Calculated properties

Task: estimate the DFT-LDA result for a bilayer of GaSe-type GaInS2 (S-In-Ga-S from the bottom) on ZrS2 sliding from AbC AbbA to AbC BccB stacking (sites lettered from the bottom, anions in capitals, strained to a common lattice) (remark: not checked against measurements).
Answer: lattice constant a 3.634 Å, change in the electrostatic potential offset (upper vacuum plateau minus lower) -23.5 mV, switchable out-of-plane polarization P_2D (half the absolute change in dipole per area) 0.104 pC/m, per-cell sliding energy barrier out of AbC AbbA stacking 24.01 meV per unit cell, sliding barrier normalized by interface area, starting from AbC AbbA stacking 2.099 meV Å⁻² and per-cell sliding energy barrier out of AbC BccB stacking 5.06 meV per unit cell

Q: What does rev-vdW-DF2//r²SCAN+rVV10 give for the etch reaction LaCl3(s) + 3 Hacnac(g) → La(acnac)3(g) + 3 HCl(g) (acnac = 4-iminopent-2-en-2-olate) of bulk LaCl3 [P63/m] (remark: only r2SCAN+rVV10 has a lab check's verdict)?
A: The energy of the overall reaction per atom removed is 3.52 eV.

Task: estimate the r²SCAN result for cleavage on the (001) plane of NiGe [Pnma, #62] (isostructural with MnP, b axis shortest and c longest, split between layers 1.00 Å apart to give two germanium-terminated surfaces).
Answer: rigid-body separation energy E_sep at a crack opening of 1.4 Å 2.477 J m-2, rigid-body separation energy E_sep at a crack opening of 1.9 Å 2.940 J m-2, rigid-body separation energy E_sep at a crack opening of 2.6 Å 3.198 J m-2, rigid-body separation energy E_sep at a crack opening of 3.6 Å 3.331 J m-2 and unrelaxed W_sep at large separation 3.382 J m-2

Q: What does r²SCAN+rVV10//rev-vdW-DF2 give for solid Sn(PMe3)2Cl4 (molecular crystal, space group P21/c, Z = 2 in the primitive cell) (remark: the same calculation in rev-vdW-DF2 missed its lab check on differences between like compounds; melting and decomposition are ignored; a very soft mode may overstate the entropy and pressure)?
A: The log₁₀[p_vap(200 °C)/Pa] is 0.5 and the log₁₀[p_vap(250 °C)/Pa] is 2.0.